r²SCAN run on HfTiC [Pmmn] finished: magnitude of the Ti quadrupole coupling constant = 30.8 MHz, highest NQR transition frequency for Ti = 6.58 MHz, electric field gradient Vzz at C = -0.44 ×10²¹ V/m², ηQ(C) = 0.27
r²SCAN run on thortveitite-type dicalcium diarsenate [C2/m] finished: magnitude of the As quadrupole coupling constant = 122 MHz, highest NQR transition frequency for As = 60.9 MHz